DFT results

With r2SCAN meta-GGA, we obtain for trigonal NiLiRb2H6 (P-3m1) a volume per atom of 14 Å³ per atom.

With DFT (PBEsol), we obtain for cubic PtNaSb (F-43m) a volume per atom of 21 Å³ per atom.